{"compound": "NbV5", "space_group": "Cmmm", "system": "-1% biaxial strain in the (001) plane", "method": "PET-OMAD-S (machine-learned potential)", "E(ε) − E(0) [meV per atom]": 1.736, "half-trace of the in-plane stress tensor (compression negative) [GPa]": -2.057}